Simulation summary

* bare Mo(110) slab, Cl atom (bonded to 3 Mo of the surface; one of 4 alike) of reacted Si2Cl6 (split into 2 × ClSi (on Mo) and 4 × Cl (on Mo)), areal coverage of 0.89 per square nanometer: r²SCAN ΔSCF on r²SCAN+rVV10 geometries (remark: its lab check passed, but had no case like this; other products may be lower) Cl 2p3/2 core-level binding energy relative to EF (calibrated against one experimental peak) 199.24 eV